Computed values

BeCdZnMgSe4 in I-4
functional: HSE06
calculated Eg^dir: 2.842 eV

Hg3Mg3Se5Te in P3m1
functional: r²SCAN
formation energy from the elements: -0.8 eV/atom

Ge5Se6 in C2/m
functional: MACE-MPA-0 (machine-learned potential)
Debye temperature ΘD from the average sound velocity: 234.7 K

CaO (calcium oxide) in P63mc
functional: r²SCAN+rVV10
density: 2.890 g/cm³
mean nearest-neighbour distance: 2.260 angstrom
unit cell dimension a: 3.912 angstrom
c lattice constant: 9.724 angstrom
average of the 4 shortest interatomic distances from the Ca site: 2.282 angstrom
experiment: CaO (Fm-3m): density = 3.32 g/cm³ (293 K, approximate)

B2S3 (boron sulfide) in Cmc21
functional: MACE-MPA-0 (machine-learned potential)
Hill shear modulus: 46.58 GPa
modulus of elasticity (Hill average): 115.4 GPa
Poisson's ratio (Hill): 0.238
vL (polycrystal): 7.138 km/s
shear sound speed (polycrystalline): 4.184 km/s
Debye temperature ΘD from the average sound velocity: 563.8 K

intermetallic TaAu5 in Amm2
functional: PBEsol
unit cell dimension a: 4.829 angstrom
b-axis lattice constant: 8.543 angstrom
c lattice constant: 4.921 angstrom
density: 19.07 g/cm³
mean nearest-neighbour distance: 2.789 angstrom
mean nearest-neighbour (NN) distance of tantalum for a coordination number of 12: 2.865 angstrom

calcium silver arsenide CaAg2As2 in P-3m1
functional: PBEsol
formation energy from the elements: -0.3 eV/atom

hafnium tantalum niobium nitride HfTa2Nb3N6 in P-6m2
functional: PBEsol
density of electronic states g(E) within roughly 0.4 eV on either side of the Fermi level: 0.229 states/eV per atom
Hill shear modulus: 201.9 GPa
modulus of elasticity (Hill average): 504.8 GPa
elastic stiffness c11: 613.8 GPa
elastic stiffness c12: 222.6 GPa
elastic stiffness c13: 176.1 GPa

GaAlAgKS4 in I-4
functional: HSE06
formation energy from the elements: -0.9 eV/atom

hafnium zirconium silicide HfZrSi in P4/nmm
functional: r²SCAN
density: 8.606 g/cm³
mean nearest-neighbour distance: 2.740 angstrom
unit cell dimension a: 3.895 angstrom
c lattice constant: 7.574 angstrom
average of the 8 shortest interatomic distances from the Zr site: 2.805 angstrom

hexagonal perovskite Nb4Ba5O15
functional: PET-MAD-S 1.6+D3(BJ) (machine-learned potential)
lowest Γ-point phonon frequency excluding acoustic modes (imaginary reported as negative): 70.71 cm^-1

magnesium titanium nitride MgTiN2 in Pnma
functional: PBEsol
remark: without LO-TO splitting
top zone-centre optical mode: 739 cm^-1

cesium rubidium magnesium hydride Cs2RbMg3H9 in R-3m, uniaxial [11-20] strain of -3%
functional: PBEsol
volume: 15 Å3/atom

Ca2InGaP2 in P4mm, at 3 GPa
functional: HSE06
volume: 23 Å3/atom

TlBiTe2 (thallium bismuth telluride) in R3m
functional: vdW-DF3-opt1
lowest Γ-point phonon frequency excluding acoustic modes (imaginary reported as negative): 45.15 cm^-1

gold gallium selenide AuGaSe2 in P42/m, +2% (110) biaxial strain, out-of-plane dimension fixed
functional: SCAN0
calculated Eg^dir: 4.698 eV

intermetallic LaMo5 in P4/mmm
functional: SOGGA
density of electronic states g(E) within roughly 0.4 eV on either side of the Fermi level: 0.999 states/eV per atom

intermetallic CoRh2In in Fm-3m
functional: MS-PBEl
remark: doubtful: it includes the strain energy of another functional's geometry
formation energy from the elements: -0.2 eV/atom

Si2N2O in Cmc21
functional: PET-MAD-S 1.6 (machine-learned potential)
average κL at 300 K: 79.09 W/mK
orientation-averaged phonon thermal conductivity at 300 K for isotopically pure material: 80.42 W/mK

ordered Mg0.75Zn0.25S in R-3m, fixed Mg3ZnSe4 cell
functional: optB86b-vdW
calculated band gap: 1.5 eV

intermetallic Ba2IrCu in R3m, at 2 GPa
functional: r²SCAN+D3(BJ)
calculated band gap: 0.0 eV

MgLa2GeO6 in R-3, at 5 GPa
functional: LDA
calculated band gap: 4.4 eV

intermetallic Rb2KAu3Bi2 in R-3m, at 1 GPa
functional: HSE06
volume: 33 Å3/atom

intermetallic TiPd7 in Fm-3m, +1.5% (001) biaxial strain
functional: PBEsol
volume: 15 Å3/atom

intermetallic NbVW in P4/nmm
functional: AM05
density of electronic states g(E) within roughly 0.2 eV on either side of the Fermi level: 1.076 states/eV per atom

Zn3CdS3Te in P3m1
functional: PBEsol
volume: 22 Å3/atom

lithium indium ruthenium hydride LiInRuH6 in P312
functional: r²SCAN
remark: without LO-TO splitting
top zone-centre optical mode: 1931 cm^-1

ZrSn2S3Te3 in P3m1
functional: r²SCAN+rVV10
volume: 27 Å3/atom

sodium scandium bismuth oxide NaScBi2O6 in R3, -3% (0001) biaxial strain
functional: MACE-MPA-0 (machine-learned potential)
ΔE vs. the undeformed cell: 17.01 meV atom⁻¹
average in-plane stress (σxx + σyy)/2 (tensile > 0): -6.354 GPa

InLuB2O6 in R-3
functional: r²SCAN
me*: 0.55 m0

ordered Hf0.5Zr0.5Mn2 in F-43m, uniaxial [110] strain of +1%
functional: HSE06
remark: doubtful
volume: 18 Å3/atom

ordered K0.8Li0.2I in R-3m
functional: PBEsol
bulk modulus B0: 14 GPa